DFT results

Si defect model 147929 (atoms added: 1 B and 1 F, atoms removed: 3 Si, net charge: −1)
functional: PBEsol
energy relative to the starting structure: -0.11 eV

HfO2: polar orthorhombic HfO2 with 1 Sr and 2 H added, and 1 Hf and 1 O removed, in charge state +1, structure 6f47f4
functional: DFT-r2SCAN
energy relative to the starting structure: -0.08 eV

SiC: 4H-SiC with 2 C, 1 F and 1 N added, in charge state +1, structure 3d4119
functional: PBEsol
energy relative to the starting structure: -5.04 eV

SiO2: α-quartz with 2 H added, in charge state +2, structure 8b0bdd
functional: PBEsol
energy relative to the starting structure: -0.84 eV

Ge: the Ge(001) surface with 1 O, 2 P and 2 H added, structure dd66a4
functional: PBEsol
energy relative to the starting structure: -2.46 eV

GaN: the GaN(10−10) surface with 2 O and 1 H added, and 1 N removed, structure b116f8
functional: DFT-r2SCAN
energy relative to the starting structure: -0.53 eV

InP: the InP(110) surface with 2 O, 1 Si and 2 H added, structure 16cd5a
functional: PBEsol
energy relative to the starting structure: -3.18 eV

Al2O3: the α-Al2O3(0001) surface with 1 O and 3 H added, structure 43041a
functional: PBEsol
energy relative to the starting structure: -0.39 eV

ZrO2: monoclinic ZrO2 with 1 H added, in charge state +1, structure 75bf90
functional: PBEsol
energy relative to the starting structure: 0.15 eV

BN: monolayer hexagonal BN with 2 C and 1 Si added, and 1 B and 1 N removed, structure 682ea1
functional: PBEsol
energy relative to the starting structure: -0.94 eV